DFT results

* melt-quenched amorphous Al$_2$O$_3$-doped SiO$_2$ (19.8 mol% Al$_2$O$_3$): HSE06 (remark: a learned potential made the glass) calculated bandgap with tail states 5.976 eV
* melt-quenched amorphous Sc$_2$O$_3$/Ta$_2$O$_5$-doped SiO$_2$ (11.6 mol% Sc$_2$O$_3$ and 4 mol% Ta$_2$O$_5$): HSE06 (remark: a learned potential made the glass) calculated bandgap with tail states 5.356 eV
* melt-quenched amorphous Si$_{0.87}$Sr$_{0.13}$O$_x$N$_y$ (N/(N+O) = 0.22): HSE06 (remark: a learned potential made the glass) calculated bandgap with tail states 4.471 eV
* amorphous Si50Mg25Y25 oxynitride with 7% N: HSE06 (remark: a learned potential made the glass) calculated bandgap with tail states 4.981 eV
* melt-quenched amorphous Al$_2$O$_3$-SiO$_2$ (48.1 mol% Al$_2$O$_3$, balance SiO$_2$): HSE06 (remark: a learned potential made the glass) calculated bandgap with tail states 5.549 eV
* amorphous Al49Si39La12 oxide: HSE06 (remark: a learned potential made the glass) calculated bandgap with tail states 5.628 eV
* melt-quenched amorphous Si$_{0.74}$Al$_{0.21}$Ti$_{0.05}$O$_x$N$_y$ (N/(N+O) = 0.17): r2SCAN (remark: a learned potential made the glass) calculated bandgap with tail states 2.994 eV
* melt-quenched amorphous TiO$_2$/Sc$_2$O$_3$-doped SiO$_2$ (9.6 mol% TiO$_2$ and 7 mol% Sc$_2$O$_3$): r2SCAN (remark: a learned potential made the glass) calculated bandgap with tail states 3.493 eV
* melt-quenched amorphous Sc$_2$O$_3$/Al$_2$O$_3$-doped SiO$_2$ (12.9 mol% Sc$_2$O$_3$ and 4.7 mol% Al$_2$O$_3$): HSE06 (remark: a learned potential made the glass) calculated bandgap with tail states 5.840 eV
* melt-quenched amorphous Si$_{0.44}$Y$_{0.42}$La$_{0.14}$O$_x$N$_y$ (N/(N+O) = 0.36): HSE06 (remark: a learned potential made the glass) calculated bandgap with tail states 4.183 eV
* melt-quenched amorphous Si$_{0.49}$Al$_{0.33}$Y$_{0.18}$O$_x$N$_y$ (N/(N+O) = 0.08): HSE06 (remark: a learned potential made the glass) calculated bandgap with tail states 4.728 eV
* melt-quenched amorphous Si$_{0.38}$Sc$_{0.27}$Ta$_{0.27}$Al$_{0.08}$O$_x$N$_y$ (N/(N+O) = 0.23): r2SCAN (remark: a learned potential made the glass) calculated bandgap with tail states 2.850 eV
* melt-quenched amorphous Mg$_{0.53}$Si$_{0.47}$O$_x$N$_y$ (N/(N+O) = 0.11): HSE06 (remark: a learned potential made the glass) calculated bandgap with tail states 4.507 eV
* melt-quenched amorphous Al$_2$O$_3$-SiO$_2$-SrO (43.9 mol% Al$_2$O$_3$ and 11.5 mol% SrO, balance SiO$_2$): HSE06 (remark: a learned potential made the glass) calculated bandgap with tail states 5.423 eV
* melt-quenched amorphous Sc$_2$O$_3$-doped SiO$_2$ (11.7 mol% Sc$_2$O$_3$): HSE06 (remark: a learned potential made the glass) calculated bandgap with tail states 5.675 eV
* melt-quenched amorphous SiO$_2$-Y$_2$O$_3$-Al$_2$O$_3$ (24.6 mol% Y$_2$O$_3$ and 16.2 mol% Al$_2$O$_3$, balance SiO$_2$): HSE06 (remark: a learned potential made the glass) calculated bandgap with tail states 5.613 eV
* melt-quenched amorphous Si$_{0.48}$Y$_{0.36}$Ta$_{0.16}$O$_x$N$_y$ (N/(N+O) = 0.34): r2SCAN (remark: a learned potential made the glass) calculated bandgap with tail states 2.859 eV
* melt-quenched amorphous Si$_{0.71}$Al$_{0.22}$Ti$_{0.07}$O$_x$N$_y$ (N/(N+O) = 0.14): HSE06 (remark: a learned potential made the glass) calculated bandgap with tail states 3.699 eV
* melt-quenched amorphous Al$_2$O$_3$-Ta$_2$O$_5$-SiO$_2$ (27.3 mol% Ta$_2$O$_5$ and 18.2 mol% SiO$_2$, balance Al$_2$O$_3$): HSE06 (remark: a learned potential made the glass) calculated bandgap with tail states 5.070 eV